compound & system & method & remark & result \\
\hline
non-crystalline SiO$_{2}$ having 1.4 free OH groups per nm² of surface & one impact of a neutral 15 eV Ar atom, incident along the normal, aimed at a point 0.1 Å from the highest Si atom, on a line that passes 1.28 Å from O at the top and 1.96 Å from H 0.1 Å above the top, slab at 0 K & r2SCAN molecular dynamics & not checked against measurements; one trajectory, not a mean; a learned potential made the glass & kinetic energy E$_{k}$ of Ar after scattering from the surface 2.55 eV; E$_{f}$/E$_{i}$ of the scattered Ar 17.0 %; final polar angle of the scattered Ar atom relative to the surface normal 33 deg; angular deflection of the scattered argon from its initial direction 147 deg \\
surface-fluorinated monoclinic HfO$_{2}$($\bar{1}$11) (F areal density 18.3 nm⁻²) & one impact of a neutral 15 eV Ar atom, incident along the normal, aimed at a point 0.1 Å from the highest Hf atom, on a line that passes 0.54 Å from F 1.8 Å above the top and 0.10 Å from Hf at the top, slab at 0 K & r2SCAN molecular dynamics & not checked against measurements; the total energy wasn't well conserved; one trajectory, not a mean & kinetic energy E$_{k}$ of Ar after scattering from the surface 2.03 eV; E$_{f}$/E$_{i}$ of the scattered Ar 13.5 % \\
Si(100)-(2×1), with one F on each dimer atom & one impact of a neutral 35 eV Ar atom, incident along the normal, aimed at a point 0.1 Å from the highest Si atom, on a line that passes 0.59 Å from F 1.5 Å above the top and 0.10 Å from Si at the top, slab at 0 K & r2SCAN molecular dynamics & not checked against measurements; one trajectory, not a mean & kinetic energy E$_{k}$ of Ar after scattering from the surface 0.81 eV; E$_{f}$/E$_{i}$ of the scattered Ar 2.3 %; final polar angle of the scattered Ar atom relative to the surface normal 14 deg; angular deflection of the scattered argon from its initial direction 166 deg \\
graphite (0001) substrate & one impact of a neutral 14 eV Ar atom, projectile launched 60° from the normal, aimed to miss one top-layer carbon atom by 1.62 Å and another by 0.99 Å, 0 K substrate & r2SCAN molecular dynamics & not checked against measurements; one trajectory, not a mean & kinetic energy E$_{k}$ of Ar after scattering from the surface 9.45 eV; E$_{f}$/E$_{i}$ of the scattered Ar 67.5 %; final polar angle of the scattered Ar atom relative to the surface normal 67 deg; angular deflection of the scattered argon from its initial direction 53 deg \\